{"formula": "amorphous Ti38Zr28Y21Lu13 oxide", "xc": "r2SCAN with HSE06's shift", "remark": "a learned potential made the glass", "computed Tauc bandgap Eg [eV]": 4.342, "n (λ = 633 nm)": 2.211}
{"formula": "amorphous GeLaNbOx (Ge:La:Nb = 38:31:31)", "xc": "r2SCAN with HSE06's shift", "remark": "a learned potential made the glass", "computed Tauc bandgap Eg [eV]": 4.857, "n (λ = 633 nm)": 1.933}
{"formula": "amorphous TaSiHfOx (Ta:Si:Hf = 40:39:21)", "xc": "r2SCAN with HSE06's shift", "remark": "a learned potential made the glass", "computed Tauc bandgap Eg [eV]": 5.181, "n (λ = 633 nm)": 1.815}
{"formula": "amorphous Ge–Te–Se (9 at.% Ge, 63 at.% Te and 28 at.% Se)", "xc": "r2SCAN with HSE06's shift", "remark": "a learned potential made the glass; this method failed a lab check: Tauc gap, between like materials", "computed Tauc bandgap Eg [eV]": 0.660}
{"formula": "amorphous As–Sb–Te–Se (5 at.% As, 49 at.% Sb, 16 at.% Te and 30 at.% Se)", "xc": "r2SCAN with HSE06's shift", "remark": "a learned potential made the glass; this method failed a lab check: Tauc gap, between like materials", "computed Tauc bandgap Eg [eV]": 0.734}
{"formula": "amorphous TaZrOx (Ta:Zr = 51:49)", "xc": "r2SCAN with HSE06's shift", "remark": "a learned potential made the glass", "computed Tauc bandgap Eg [eV]": 4.799, "n (λ = 633 nm)": 2.153}
{"formula": "amorphous aluminum hafnium oxide (Hf/(Al+Hf) = 0.24)", "xc": "r2SCAN with HSE06's shift", "remark": "a learned potential made the glass", "computed Tauc bandgap Eg [eV]": 5.954, "n (λ = 633 nm)": 1.790}
{"formula": "amorphous HfBaSiAlOx (Hf:Ba:Si:Al = 44:27:20:9)", "xc": "r2SCAN with HSE06's shift", "remark": "a learned potential made the glass", "computed Tauc bandgap Eg [eV]": 5.714, "n (λ = 633 nm)": 1.821}
{"formula": "amorphous SiCaAlOx (Si:Ca:Al = 73:16:11)", "xc": "r2SCAN with HSE06's shift", "remark": "a learned potential made the glass", "computed Tauc bandgap Eg [eV]": 6.932, "n (λ = 633 nm)": 1.515}
{"formula": "amorphous As–Se (19 at.% As and 81 at.% Se)", "xc": "r2SCAN with HSE06's shift", "remark": "a learned potential made the glass; this method failed a lab check: Tauc gap, between like materials", "computed Tauc bandgap Eg [eV]": 1.515}
{"formula": "amorphous Ti53Si47 oxide", "xc": "r2SCAN with HSE06's shift", "remark": "a learned potential made the glass", "computed Tauc bandgap Eg [eV]": 4.494, "n (λ = 633 nm)": 1.868}
{"formula": "amorphous Si-Sr-O-N (cation ratio Si:Sr = 86:14, N/(N+O) = 0.71)", "xc": "r2SCAN with HSE06's shift", "remark": "a learned potential made the glass", "computed Tauc bandgap Eg [eV]": 4.748, "n (λ = 633 nm)": 1.892}